Formula, Space group, System, Functional, Remark, Result
Pt2CoAl3, "P4/mmm, No. 123", -, LAK, -, density of states within about 0.2 eV of the Fermi level 0.460 states/eV per atom
Pd2CoNi4, "Imm2, No. 44", on the lattice of Fe2CoNi4, HSE, -, density of states within about 0.2 eV of the Fermi level 0.324 states/eV per atom; spin polarisation near the Fermi level -32.45 %; largest spin moment on one atom 2.190 μB
Rh2AgCu3, "P4/mmm, No. 123", -, AM05, -, density of states within about 0.2 eV of the Fermi level 1.197 states/eV per atom; spin polarisation near the Fermi level -16.96 %; largest spin moment on one atom 0.384 μB
Ni2Se, Cmcm, -1% uniaxial strain along [001], DFT-LDA, -, density of states within about 0.2 eV of the Fermi level 1.123 states/eV per atom
BaSrMg2In6, "C222, No. 21", -, HSE, -, density of states within about 0.2 eV of the Fermi level 0.252 states/eV per atom
ZrAgAl, "P-62m, No. 189", -, r²SCAN, -, density of states within about 0.2 eV of the Fermi level 0.357 states/eV per atom; shear modulus (Hill average) 58.70 GPa; Young's modulus (Hill average) 151.7 GPa; elastic constant C11 189.5 GPa; elastic constant C12 79.68 GPa; elastic constant C13 95.29 GPa
MgGa, C2/m, +1.6% uniaxial strain along [001], HSE12s, "doubtful: the cells may differ in a second way, such as a distortion that only some of them made, so their differences needn't come from the stated change", density of states within about 0.2 eV of the Fermi level 0.294 states/eV per atom; mean Fermi velocity 11.85 10⁵ m/s
Ti3CoNi2Si3, P3m1, -, GGA-PBEsol, -, density of states within about 0.2 eV of the Fermi level 0.506 states/eV per atom
Ti2Cu2WRu3, P4mm, -, HSE, -, density of states within about 0.2 eV of the Fermi level 0.344 states/eV per atom; shear modulus (Hill average) 108.4 GPa; Young's modulus (Hill average) 278.4 GPa; elastic constant C11 323.7 GPa; elastic constant C12 167.8 GPa; elastic constant C13 149.3 GPa
SrMoS3, "Pm-3m, No. 221", at 6 GPa, HSE, -, density of states within about 0.2 eV of the Fermi level 0.400 states/eV per atom
Ti3GaC, "Pm-3m, No. 221", "+3% biaxial strain in the (001) plane, other dimensions held", r²SCAN+SOC, -, "density of states within about 0.2 eV of the Fermi level 0.655 states/eV per atom; energy relative to the unstrained cell 30.81 meV/atom; mean in-plane stress, positive in tension 10.74 GPa"
Ag5In3, "C2/m, No. 12", -, r²SCAN, "doubtful: the cells may differ in a second way, such as a distortion that only some of them made, so their differences needn't come from the stated change", density of states within about 0.2 eV of the Fermi level 0.279 states/eV per atom
Pd4GeSi, P4/mmm, -, DFT-LDA, -, density of states within about 0.2 eV of the Fermi level 0.334 states/eV per atom
Pt2Zn4InSi, "P-6m2, No. 187", -, TASK, -, density of states within about 0.2 eV of the Fermi level 0.147 states/eV per atom
Ti2TaC, "P6_3/mmc, No. 194", at 10 GPa, r²SCAN+SOC, -, density of states within about 0.2 eV of the Fermi level 0.835 states/eV per atom
WInOCl4, "C2/m, No. 12", on the lattice of WInOBr4, DFT-LDA, "doubtful: the average over energy may be far from the value at the Fermi level itself, and can even change the other way", density of states within about 0.2 eV of the Fermi level 0.734 states/eV per atom
RhAlCu2, "Pmm2, No. 25", -2% biaxial strain in the (001) plane, optPBE-vdW, -, "density of states within about 0.2 eV of the Fermi level 0.425 states/eV per atom; energy relative to the unstrained cell 8.580 meV/atom; mean in-plane stress, positive in tension -5.041 GPa"
Nb2Mo5, "C2/m, No. 12", -, GGA-PBEsol, -, density of states within about 0.2 eV of the Fermi level 0.516 states/eV per atom
Y5BSe4, "I4/m, No. 87", -, TASK, -, density of states within about 0.2 eV of the Fermi level 0.296 states/eV per atom
ZnNi5, Cmmm, +1.5% uniaxial strain along [100], GGA-PBEsol, -, "density of states within about 0.2 eV of the Fermi level 1.252 states/eV per atom; spin polarisation near the Fermi level -59.65 %; largest spin moment on one atom 0.438 μB; energy relative to the unstrained cell 1.212 meV/atom; uniaxial stress, positive in tension 2.340 GPa"
CoNi2Se4, "C2/m, No. 12", -0.5% biaxial strain in the (010) plane, vdW-DF-cx, -, density of states within about 0.2 eV of the Fermi level 0.654 states/eV per atom
Nb6NiAu, "Pm-3, No. 200", -, HISS+SOC, -, density of states within about 0.2 eV of the Fermi level 1.014 states/eV per atom
Ba2IrO4, "I4/mmm, No. 139", +2% biaxial strain in the (001) plane, DFT-LDA, -, "density of states within about 0.2 eV of the Fermi level 0.548 states/eV per atom; energy relative to the unstrained cell 10.95 meV/atom; mean in-plane stress, positive in tension 5.915 GPa"
Zr2AgNi3In2, "P-4m2, No. 115", +3% uniaxial strain along [001], WC, -, density of states within about 0.2 eV of the Fermi level 0.682 states/eV per atom